{"formula": "SiGe4C3", "sg": "P-43m", "xc": "PBE0", "remark": "doubtful: it includes the strain energy of another functional's geometry", "mixing enthalpy with respect to P-43m Si5C3 and P-43m Ge5C3 [meV atom⁻¹]": 56.32}
{"formula": "Si2Ge3C3", "sg": "R3m", "xc": "revPBE", "mixing enthalpy with respect to P-43m Si5C3 and P-43m Ge5C3 [meV atom⁻¹]": 36.30}